PBEsol gives the (111) surface of L12 Pt3In (9.2 Å slab) a surface formation energy of 1.54 J/m^2.
PET-OMAD-S (machine-learned potential) predicts that the (100) surface of Ba2CaReO6 (space group I4/m) (8.8 Å film) has a surface formation energy of 0.95 J/m^2.
PBEsol gives the (11-20) surface of Hf4AuC2P (space group P-6m2) (5.0 Å slab) a surface formation energy of 2.43 J/m^2.
PBEsol predicts that the (10-10) surface of CdSn3Se4 (space group R-3m) (3.6 Å film) has a surface formation energy of 0.41 J/m^2.
r²SCAN predicts that the (101) surface of CaLa2O2 (space group I4/mmm) (12.0 Å slab) has a surface formation energy of 0.62 J/m^2.
SevenNet-l3i5 (machine-learned potential) gives the (010) surface of Mg5CdS6 (space group C2/m) (5.5 Å film) a surface formation energy of 0.98 J/m^2.
HSE06 predicts that the (001) surface of Ra2PdO3 (space group Immm) (20.2 Å slab) has a surface formation energy of 0.35 J/m^2.
LDA predicts that the (100) surface of CoGe2 (space group C2/m) (7.2 Å film) (remark: doubtful: it includes the strain energy of another functional's geometry) has a surface formation energy of 1.36 J/m^2.
r2SCAN+SOC predicts that the (11-20) surface of MgYPt2Si2 (space group P-3m1) (8.4 Å film) has a surface formation energy of 1.51 J/m^2.
PET-OMat-S (machine-learned potential) predicts that the (10-10) surface of KSrSb (space group P63/mmc) (15.0 Å slab) has a surface formation energy of 0.74 J/m^2.
optB86b-vdW gives the (010) surface of ordered MgS0.5Se0.5 (space group Pmmn) (10.6 Å slab) (remark: doubtful: it includes the strain energy of another functional's geometry) a surface formation energy of 0.56 J/m^2.
PET-MAD-S 1.6 (machine-learned potential) gives the (100) surface of BaCdAsF (space group P4/nmm) (6.6 Å slab) a surface formation energy of 0.71 J/m^2.
HSE06 predicts that the (110) surface of SrSc4Ni5 (space group P4/mmm) (6.8 Å film) (remark: doubtful: it includes the strain energy of another functional's geometry) has a surface formation energy of 1.10 J/m^2.
r2SCAN+SOC gives the (110) surface of W2Mo (space group I4/mmm) (11.1 Å slab) a surface formation energy of 3.40 J/m^2.
r²SCAN predicts that the (010) surface of TaNbMnB4 (space group Imm2) (8.0 Å slab) (remark: doubtful) has a surface formation energy of 3.54 J/m^2.
PET-OMat-S (machine-learned potential) predicts that the (010) surface of Y6GaTe5 (space group C2/m) (6.4 Å slab) has a surface formation energy of 0.59 J/m^2.
PBEsol predicts that the (110) surface of RhNiAl2 (space group Fm-3m) (16.6 Å slab) has a surface formation energy of 1.73 J/m^2.
HSE06 predicts that the (11-20) surface of NaScS2 (space group R-3m) (3.7 Å film) has a surface formation energy of 0.58 J/m^2.
rev-vdW-DF2 predicts that the (11-20) surface of MoRuGe (space group P-6m2) (8.4 Å slab) (remark: doubtful: it includes the strain energy of another functional's geometry) has a surface formation energy of 2.37 J/m^2.
vdW-DF3-opt2 gives the (110) surface of LaNi3Zn2 (space group Cmcm) (12.2 Å slab) (remark: doubtful: it includes the strain energy of another functional's geometry) a surface formation energy of 1.46 J/m^2.
r²SCAN gives the (110) surface of Cs2ThH2S4 (space group P-1) (13.1 Å slab) a surface formation energy of 0.36 J/m^2.
r2SCAN+rVV10 predicts that the (10-10) surface of HfCoAl (space group P-62m) (5.9 Å slab) has a surface formation energy of 2.65 J/m^2.
r²SCAN predicts that the (010) surface of CsAuTe2Se (space group C2/c) (13.2 Å slab) has a surface formation energy of 0.12 J/m^2.
LDA gives the (100) surface of YRu2GeSi (space group I4mm) (6.2 Å film) (remark: doubtful: it includes the strain energy of another functional's geometry) a surface formation energy of 2.39 J/m^2.